Computed values

Within DFT-r2SCAN, a substitutional palladium impurity at the cadmium site (Pd_Cd) in wurtzite cadmium selenide in No. 186 (1 in 18) is found to have a substitution energy of 2.4 eV.
A neutral ytterbium vacancy (V_Yb) in trigonal Yb-Mg-Sn compound YbMgSn in No. 157 (27-atom cell) was studied in DFT-r2SCAN, where its mean outward shift of the defect site's first shell of neighbours equals -0.029 Å and its largest shift of a host atom equals 0.208 Å.
The (110) surface plane of tetragonal niobium ruthenium silicide (NbRu5Si4) in No. 123 (8.2 Å film) was studied in TASK, where its density of states within about 0.2 eV of the Fermi level equals 0.395 states/eV per atom.
rhombohedral barium palladium gold silicide (Ba2PdAu6Si) in No. 166 was studied in SevenNet-l3i5 (machine-learned potential), where its volume equals 25 Å³ per atom.